| Compound | Case | Functional | C<sub>Q</sub>(⁶⁹Ga) [MHz] | ∫(ρ↑ − ρ↓) dV over the atom's Voronoi cell [electrons] |
|---|---|---|---|---|
| hexagonal GaN | substitutional Fe impurity at the Ga site complexed with a substitutional Sc impurity at the Ga site (FeGa–ScGa), charge 0, spin 5/2, about C1 symmetry, nucleus: Ga with 4 N at 1.94 to 1.96 Å, 3.2 Å from the atom with the most spin | PBEsol on HSE06 geometries | -5.28 | 0.015 |